Computed values

## VMnGaC (P-3m1, no. 164)
PBEsol+DMFT results
maximum dynamically screened moment of a d shell in the paramagnetic state: 1.900 Bohr magnetons
largest unscreened (instantaneous) d-shell local moment: 2.572 Bohr magnetons

## Mn<sub>2</sub>CoGe (P4/mmm, no. 123), germanium-site indium (In<sub>Ge</sub>), on 1 of 8 sublattice sites
PBEsol+DMFT results
maximum dynamically screened moment of a d shell in the paramagnetic state: 2.493 Bohr magnetons
largest unscreened (instantaneous) d-shell local moment: 2.947 Bohr magnetons

## TiBr<sub>2</sub> (Cm, no. 8)
PBEsol+DMFT results
maximum dynamically screened moment of a d shell in the paramagnetic state: 0.000 Bohr magnetons
largest unscreened (instantaneous) d-shell local moment: 1.604 Bohr magnetons

## Ba2CaMnO6 (Fm-3m), Fe substituting for Mn, 1 in 4
PBEsol+DMFT results
maximum dynamically screened moment of a d shell in the paramagnetic state: 2.742 Bohr magnetons
largest unscreened (instantaneous) d-shell local moment: 3.036 Bohr magnetons